Simulation summary

Task: estimate the HSE06 result for V_O-La_Zr in monoclinic ZrO2 [P2_1/c, #14] (q = 0, S = 1/2, 3-fold coordinated O site with a mean Zr–O distance of 2.09 Å, approximate C1 symmetry).
Answer: total spin population on the La atoms 0.19 electrons, total spin population on the O atoms 0.29 electrons and total spin population on the Zr atoms 0.52 electrons